## ZnBe4PoTe4 (space group R3m), interstitial hydrogen
the study of a defect (r2SCAN+rVV10, against HSE06's band edges) results
defect formation energy at mid-gap under the most favorable growth conditions: 1.07 eV

## Mg2ZnTe3 (space group Cmc21), chromium replacing magnesium
the study of a defect (r2SCAN, against HSE06's band edges) results
defect formation energy at mid-gap under the most favorable growth conditions: 0.87 eV

## Mg3ZnO4 (space group Cm), lithium replacing magnesium
the study of a defect (r2SCAN, against HSE06's band edges, with one trapped carrier's self-interaction removed) results
defect formation energy at mid-gap under the most favorable growth conditions: -0.77 eV

## Cu2SiSe3 (space group Cc), interstitial H
the study of a defect (r2SCAN, against HSE06's band edges) results
defect formation energy at mid-gap under the most favorable growth conditions: 1.43 eV

## PbTiO3 (space group R-3), N on O's site
the study of a defect (r2SCAN+rVV10, against HSE06's band edges, with one trapped carrier's self-interaction removed) results
defect formation energy at mid-gap under the most favorable growth conditions: 2.43 eV

## ZnBe3Te4 (space group P63mc), interstitial hydrogen
the study of a defect (r2SCAN+rVV10, against HSE06's band edges) results
defect formation energy at mid-gap under the most favorable growth conditions: 1.61 eV

## B4AsP3 (space group P3m1), interstitial hydrogen
the study of a defect (r2SCAN+rVV10, against HSE06's band edges) results
defect formation energy at mid-gap under the most favorable growth conditions: 2.93 eV

## MgZn3Se4 (space group I-42m), interstitial hydrogen
the study of a defect (r2SCAN, against HSE06's band edges) results
defect formation energy at mid-gap under the most favorable growth conditions: 1.95 eV

## Bi2O3 (space group Fd-3m), fluorine replacing oxygen
the study of a defect (r2SCAN+rVV10, against HSE06's band edges) results
defect formation energy at mid-gap under the most favorable growth conditions: -0.25 eV

## Be2AsBr (space group I-42d), germanium replacing arsenic
the study of a defect (r2SCAN+rVV10, against HSE06's band edges, with one trapped carrier's self-interaction removed) results
defect formation energy at mid-gap under the most favorable growth conditions: 2.33 eV

## Mg2ZnSeS2 (space group Cmc21), chromium replacing magnesium
the study of a defect (r2SCAN, against HSE06's band edges) results
defect formation energy at mid-gap under the most favorable growth conditions: 0.82 eV

## Zr2O2SeS (space group P4/nmm), interstitial hydrogen
the study of a defect (r2SCAN+rVV10, against HSE06's band edges) results
defect formation energy at mid-gap under the most favorable growth conditions: 1.02 eV